bixbyite Y₂O₃, niobium on the yttrium site, Wyckoff 8a site, 6-fold coordinated by O, mean neighbour distance 2.28 Å / G0W0@r2SCAN + r2SCAN relaxation energies (remark: less sure for a partly filled d or f shell; the host's gap may be too narrow; not converged with the cell's size; not checked against measurements) / ε(2+/+) − E_v: 3.85 eV
gas-phase dissociation allyl → C2H3 + CH2, parent molecule: allyl radical / B2GP-PLYP-D3(BJ)//ωB97X-D3(BJ) (remark: not checked against measurements) / dissociation energy at 0 K: 5.26 eV
the gas-phase dissociation SnH3I → SnH2I + H / ωB97M-V//ωB97X-D3(BJ) (remark: not checked against measurements) / dissociation energy at 0 K: 3.09 eV
(110) surface of molybdenum with a 2×1 superstructure of oxygen in threefold hollows at half-monolayer coverage, surface Mo atom (bonded to 2 O and 10 Mo, and to S of the adsorbate; 1.0 Å below the adsorbate-free surface's top heavy atom) beside intact adsorbed HexSH, coverage 0.89 × 10¹⁴ cm⁻² / RPBE ΔSCF on r2SCAN+rVV10 geometries (remark: its lab check passed, but had no case like this; at best metastable, as a reacted form is lower) / Mo 3d5/2 XPS peak position on a Fermi-referenced binding-energy scale calibrated with one measured line: 228.32 eV / XPS chemical shift of Mo 3d5/2 from the substrate component: 0.43 eV
low-density amorphous InGaZnO₄ (4.75 g/cm³), O atom (neighbours Ga at 1.82 Å (which has 3 O), Zn at 1.94 Å (4 O), In at 2.07 Å (5 O); 2.84 Å from the defect) at an O vacancy (charge 0; the missing O was bonded to 2 In and 1 Ga; nearest metals In at 1.7 Å, Ga at 1.7 Å, In at 1.8 Å, Zn at 3.4 Å and In at 3.8 Å), 1 eV smearing, energy calibration from the experimental ZnO peak position / LAK with a full core hole on r2SCAN geometries (remark: such values missed their lab check; a learned potential made the glass) / O K-edge absorption onset at a cross section of 0.25 Mb: 531.36 eV / E_centroid (O K-edge XAS, 528–548 eV): 538.95 eV / O K-edge XAS peak position (1st of 3 peaks): 535.1 eV / hν at the 2nd of 3 O K-edge absorption maxima: 536.9 eV / O K-edge XAS peak energy E_peak (3rd of 3): 546.1 eV
otherwise H-covered Si(001)-2×1 with unrebonded SB steps, reaction GeCl2(g) → GeCl2* (addition to dangling bonds; the Ge atom bridges the two sites) at two neighbouring atoms of a step's edge (bare Si and bare Si), 4.73 nm² cell / RPBE//r2SCAN+rVV10 (remark: not checked against measurements) / energy of the product relative to the separated reactants: -0.82 eV
clean (101) surface of TiO₂ (anatase, I4_1/amd), etch step Br2(g) → Br (on 1 O) + Br (on 1 Ti) (Br2 breaking its Br-Br bond), lateral cell size: 1.16 nm² / r2SCAN+rVV10 (remark: not checked against measurements; a lower path may exist) / E_a (from the adsorbed state): 1.10 eV / relative TS energy (separated reactants = 0): 0.59 eV / energy barrier for the reverse reaction: 0.36 eV / overall activation barrier ΔE‡ (largest uphill difference between any state and a subsequent one): 1.10 eV
PtSi (Pnma), free-standing (100) slab, 0.56 nm thick,, 8-atomic-layer slab, Si-terminated on both sides, unrelaxed spacing of 0.96 Å to the subsurface Pt layer / PBEsol + non-self-consistent spin-orbit coupling on rescaled r2SCAN geometries / Fermi-level DOS per atom: 0.591 states/(eV atom)
clean W(110), reaction Zr(NMe2)4 → C8H23N4Zr* + H* (by C-H scission; Zr(NMe2)4 = tetrakis(dimethylamido)zirconium) at a full inhibitor layer of acetic acid (bound by AcOH → C2H3O2* + ½ H2; 7.4 per nm²), less one molecule per cell,, surface cell area 1.48 nm², p = 10 Pa / transition-state theory on r2SCAN+rVV10 (remark: not checked against measurements; an unconfirmed saddle; with estimated vibrations) / E_a(from adsorbed state, 250 °C) in the Arrhenius rate law: 1.80 eV / log10 of the prefactor of the reaction from the adsorbed state in s⁻¹ at 250 °C: 8.0 / base-10 logarithm of the unimolecular rate constant from the adsorbed state in s⁻¹ at 250 °C: -9.4 / lg of the reactive collision probability at the surface at 250 °C: -24.0
isolated system of one neutral hydrogen atom and one neutral rhenium atom, for the lowest-energy unrestricted determinant found / scalar-relativistic r2SCAN / S² expectation value at an internuclear distance of 0.07 Å: 6.02 / S² expectation value at an internuclear distance of 0.1 Å: 6.02 / S² expectation value at an internuclear distance of 0.125 Å: 6.02 / S² expectation value at an internuclear distance of 0.15 Å: 6.02 / S² expectation value at an internuclear distance of 0.2 Å: 6.02 / S² expectation value at an internuclear distance of 0.25 Å: 6.02
polar Pca2₁ phase of HfO₂ with 6.25 cat.% In and compensating vacancies on 1.56% of O sites, (001) film, biaxial strain ε = 0%, one quasi-random cation arrangement in a Hf₃₀In₂O₆₃ cell / r2SCAN+rVV10 (remark: not checked against measurements) / ⟨ε^S⟩, static relative permittivity: 20.6 / out-of-plane static dielectric constant at fixed strain: 21.5 / mean optical dielectric constant: 4.69 / ε_11^S (static, a = long axis): 18.3 / ε_b at fixed strain (static): 22.0 / κ along the polar axis c (static, fixed strain): 21.5
the gas-phase dissociative ionization e⁻ + TeMe(NHMe) → Te(NHMe)⁺ + CH3 + 2 e⁻ / B2GP-PLYP-D3(BJ)//ωB97X-D3(BJ) (remark: not checked against measurements; a ground state's spin is unsure) / thermodynamic threshold energy at 0 K: 9.76 eV